Calculated properties

r²SCAN run on Si in Fd-3m, no. 227, interstitial Ta at the perfect 60° dislocation, Burgers vector 1/2⟨110⟩, line along ⟨110⟩, glide plane (111), core structure: glide set, with a 5/7 ring and its core atoms paired along the line, one defect per 15.4 Å of line finished: d_NN(Ta) at the dislocation core, q = +1 = 2.43 angstrom, Löwdin Q(Ta), core site, charge state +1 = 0.26 e, core-centre distance of the minimum-energy site, charge +1 = 3.8 angstrom, excess Voronoi volume of its most stable site in the clean dislocation core, for charge state +1 = 1.0 %